Computed values

compound  space group  functional  remark  ΔE_f [eV per atom]
rhombohedral Al2BInP4  R3m  r²SCAN  -  -0.32
Ag2Cu3Zn  P4/mmm  r²SCAN+rVV10  -  0.05
tetragonal LaNb2O8Sc  I-4  SevenNet-0+D3(BJ) (machine-learned potential)  -  -3.07
tetragonal Ce3Ni2O6  I4/mmm  r²SCAN-L  doubtful: it includes the strain energy of another functional's geometry  -2.76
trigonal Ge2Sn2Sr  P-3m1  r²SCAN  -  -0.26
monoclinic CdCl2O2Sn2  C2/m  r²SCAN  doubtful: it includes the strain energy of another functional's geometry  -1.34
SrIrFeB2  I-4m2  MACE-MPA-0 (machine-learned potential)  -  -0.36
tetragonal AgGaTa  P4/nmm  PET-MAD-S 1.6 (machine-learned potential)  -  -0.03
orthorhombic GaIn2N4Sc  Pmm2  SevenNet-0 (machine-learned potential)  -  -0.36
monoclinic As3In4P  Pm  r²SCAN  -  -0.38
orthorhombic GaInY2  Amm2  HSE06  doubtful: it includes the strain energy of another functional's geometry  -0.67
tetragonal CaN2SrZn  I4mm  PET-OMat-S (machine-learned potential)  -  -0.66
cubic GeMo  P2_13  HSE06  -  -0.10
tetragonal In5Ni  P4/mmm  OFR2  -  0.00
trigonal S2Se4V3  P-3m1  r²SCAN  doubtful: it includes the strain energy of another functional's geometry  -0.90
orthorhombic GeHf2Si  Pmn2_1  PBEsol  -  -0.80
Cu2NiO2  P-3m1  r²SCAN  -  -0.59
orthorhombic Lu2O4Sr  Cmcm  r²SCAN+rVV10  doubtful: it includes the strain energy of another functional's geometry  -3.67
orthorhombic N2NbW2Zr  Amm2  optPBE-vdW  -  -0.61
GaSeI  P21/m  rVV10  -  -0.66
Cs2NaInCl4  P2/m  rSCAN  doubtful: it includes the strain energy of another functional's geometry  -1.79
cubic Co4ErMn  F-43m  SevenNet-0 (machine-learned potential)  -  -0.09
rhombohedral BaGa2Li2Mg2  R-3m  LDA  -  -0.25
tetragonal AlCa2O4  I4/mmm  PBEsol  -  -2.79
trigonal Ga2Pd2Sc  P-3m1  LDA  -  -0.75
Hg5S4Te  I-4m2  PBEsol  -  -0.17
hexagonal Ge2SiTi6  P-62m  MACE-MPA-0 (machine-learned potential)  -  -0.67
rhombohedral Hg2Mn2STe3  R3m  MACE-MPA-0 (machine-learned potential)  -  -0.18
trigonal Cd5HgTe6  P3m1  r²SCAN+D4  doubtful: it includes the strain energy of another functional's geometry  -0.47
cubic BiLiRhY  F-43m  vdW-DF  -  -0.62
cubic BiCu3S4  P-43m  r²SCAN  -  -0.30
BaLuO6I  P312  HSE06  -  -1.95